CdI2-type silicon disulfide was studied in LDA, where its energy relative to the P6322 structure equals -286.0 meV/atom.